ScYSe$_3$ in C2/m, thulium substitutional on yttrium (TmY), in the growth that favours it most by r²SCAN+rVV10 with HSE06 band edges -> formation energy with Fermi level in mid gap 0.04 eV
ordered In$_{0.5}$Al$_{0.5}$N in Pna2$_1$, silicon substitutional on aluminum (SiAl), in equilibrium with the phases into which the crystal would decompose by r²SCAN with HSE06 band edges -> formation energy with Fermi level in mid gap -0.96 eV
YSi$_3$N$_5$ in P2$_1$2$_1$2$_1$, native silicon interstitial (Si$_{i}$), in the growth that favours it most by r²SCAN with HSE06 band edges -> formation energy with Fermi level in mid gap 3.95 eV
PdZnLa$_2$O$_6$ in P2$_1$/c, zinc vacancy (VZn), in equilibrium with the phases into which the crystal would decompose by r²SCAN with HSE06 band edges -> formation energy with Fermi level in mid gap 2.00 eV